Calculated properties

Within LAK on r2SCAN geometries, Ge-substituted InAlP2 (P-4m2, 6.25% of In atoms replaced, dopant density 6.8×10²⁰ cm⁻³) (ordered alloy, neutral dopants in a periodic supercell, undoped r2SCAN lattice parameters, without SOC) (remark: not checked against measurements) is found to have a calculated centroid of the majority-spin Ge s-derived in-gap level, measured from the valence band maximum of 1.84 eV, a calculated E − EV at the bottom of the majority-spin Ge s gap level of 1.72 eV, a calculated upper band edge of the in-gap Ge s level (majority spin) above the VB edge of 1.90 eV, a filling of the majority-spin germanium s level in the gap of 100 % and a fraction of the majority-spin Ge s in-gap state localized on Ge of 28 %.